germanium-II by PET-OMat-S (machine-learned potential) -> highest zone-centre vibration of the computed cell 179.2 cm⁻¹